Computed values

ScBiSb2S6 (Cm) by rev-vdW-DF2 => energy relative to the composition-weighted average of BiSbS3 and ScSbS3 in their C2/m forms 9.586 meV atom⁻¹